compound & space group & method & remark & mixing energy relative to SrCaO₂ and BaSrO₂ in the P4/mmm structure [meV/atom] \\
\hline
BaCa₂O₆Sr₃ & C2/m & r2SCAN & doubtful: the cell and its end members may not have kept one structure & 2.875 \\